HSE06 predicts that Co4 Cu1 Nb3 Si5 Ti2 [I-4m2] has a calculated least direct gap of 1.19 eV.